First-principles data

compound; system; method; ground-state QTAIM charge of Cu [e]; Bader charge on core-ionised Cu, counting the hole's positive charge [e]
bare Cu(111) surface; "surface Cu atom (bonded to H and 9 Cu, and to Si of the adsorbate; 0.1 Å above the adsorbate-free surface's top heavy atom; one of 2 alike) beside intact adsorbed SiH2Me2, surface concentration Γ = 1.14 nm⁻²"; r2SCAN on r2SCAN+rVV10 geometries; -0.01; 0.50